Within GGA-PBEsol, BiPbIn3 (space group P2_1/m) is found to have a mean distance from the Pb site to its 12 nearest neighbours of 3.420 Å.